[DFT (r2SCAN)] substitutional Au on the Si site near the Si(001) surface covered with SiO2, depth in Si = 3.6 Å, relative to interface 1 (remark: one site in one model; one charge is only metastable): E_t − E_v (+1/0), Si = -0.08 eV, E_t − E_v (-1/-2), Si = 1.14 eV
[TASK] missing oxygen atom with 2 added hydrogen atoms near the Si(001)/Si4O5N2 interface, depth in a-Si4O5N2 = 4.7 Å, relative to interface 1 (remark: one site in one model; one charge is only metastable; the passivant doesn't stay bonded at the defect; the defect moves or rebonds away from this site; its rebonding leaves an atom further out short of a bond; its depth differs with its charge; the same calculation in HSE06 missed its lab check): E_t − E_v (+4/0), Si = -1.77 eV
[HISS] S_Si + H near the Si3N4/Si(001) interface, depth in Si = 3.3 Å, relative to interface 1 (remark: one site in one model; a metastable level in HSE06; the same calculation in HSE06 missed its lab check): E_t − E_v (+3/+2), Si = 0.33 eV
[DFT (r2SCAN)] interstitial hydrogen near the HfO2/Si(001) heterointerface, 7.9 Å into the Si from interface 2, lower (001) face of Si against HfO2, bonded to 2 Si at charge +1 and to 1 Si at charge -1 (remark: one site in one model; a metastable level in HSE06; the same calculation in HSE06 missed its lab check): E_t − E_v (+1/0), Si = 0.54 eV
[TASK] interstitial H near the interface of Al2O3 on Si(001), 3.7 Å into the Si from interface 1, the upper (001) face of Si against Al2O3, bonded to 2 Si at charge +1, bonded to 1 Si at charge -1 (remark: one site in one model; its depth differs with its charge; the same calculation in HSE06 missed its lab check): E_t − E_v (+1/0), Si = 0.56 eV
[hybrid DFT (HSE06)] interstitial H near the interfaces of the Hf0.5Zr0.5O2/SiO2/Si(001) structure, d = 2.3 Å into a-Hf0.5Zr0.5O2 from the first SiO2/Hf0.5Zr0.5O2 interface (interface 2), 1×O in the +1 state, 2×Hf in the -1 state (remark: one site in one model; includes a wider rearrangement of the stack; not converged with the cell's size; this method missed its lab check): E_t − E_v (+1/-1), Si = 0.98 eV, E_CBM(Si) − ε(+1/-1) = 0.15 eV, E(+1/-1) − E_V, with E_V of amorphous SiO2 = 4.45 eV, conduction band minimum of amorphous SiO2 minus the (+1/-1) charge transition level = 3.02 eV, E(+1/-1) − E_V, with E_V of amorphous Hf0.5Zr0.5O2 = 4.12 eV, conduction band minimum of amorphous Hf0.5Zr0.5O2 minus the (+1/-1) charge transition level = 1.19 eV
[TASK] interstitial H near the interfaces of the ZrO2/SiO2/Si(001) structure, a-ZrO2 region, 1.4 Å from interface 3 (second interface of SiO2 with ZrO2), 1×O at q = +1, 2×Zr at q = -1 (remark: one site in one model; one charge is only metastable; the H stays a proton, with its electrons on the stack's own atoms; not converged with the cell's size; the same calculation in HSE06 missed its lab check): E_t − E_v (0/-1), Si = -0.56 eV